Simulation summary

* a-Si<sub>3</sub>N<sub>4</sub> with 4.3 NH<sub>2</sub>/nm² and 4.3 NH/nm², surface N atom (bonded to 3 H and Si; donating an H bond to N; 0.8 Å below the adsorbate-free surface's top heavy atom) beside intact adsorbed SiCl4, coverage 0.86 per nm²: r2SCAN+rVV10 (remark: one small patch, and a learned potential made the glass; the surface is metastable, as it has a lower form; a bond of the surface opens) shortest bond length N-H 1.01 Å, longest bond length N-H 1.08 Å, bond length N-Si 1.84 Å, hydrogen-bond length from H to its acceptor (donated to N) 1.67 Å